r2SCAN+SOC predicts that trigonal ordered Cd0.5Zn0.5Se (P3m1, no. 156) has a S_undoped(600 K) of -768 μV/K and a S_undoped(900 K) of -519 μV/K.
HSE06+SOC predicts that orthorhombic Au2BaS4Sn (C222_1, no. 20) has a S_undoped(900 K) of -19 μV/K.